First-principles data

DFT (PBE) run on rutile TiO2 in P4_2/mnm finished: ΔHf = -3.0 eV atom⁻¹; vs observed: formation enthalpy = -945 kJ/mol (rutile, 298 K)
DFT (PBE) run on Mn5S8 in C2/m finished: ΔHf = -0.7 eV atom⁻¹
r2SCAN meta-GGA run on Pt2HgTe3 in P-3m1 finished: ΔHf = -0.4 eV atom⁻¹
DFT (PBE) run on ordered MgS0.875Se0.125 in P3m1 (remark: doubtful: it includes the strain energy of another functional's geometry) finished: ΔHf = -1.4 eV atom⁻¹